According to r2SCAN meta-GGA, ThGeO4 (I41/a) has a net magnetic moment of 0.00 μB per atom.
At the r2SCAN meta-GGA level, B<sub>2</sub>HfK<sub>2</sub>O<sub>6</sub> (R-3m, rhombohedral) shows a formation energy of -2.87 eV per atom.